Computed values

1. WSeTe (space group P-6m2): LDA (remark: doubtful) static dielectric constant 15.8
2. indium gallium aluminum phosphide (InGa₂Al₃P₆) (space group Cm), uniaxial strain ε = +1.6% along [001]: HSE06@PBE calculated smallest direct gap 2.436 eV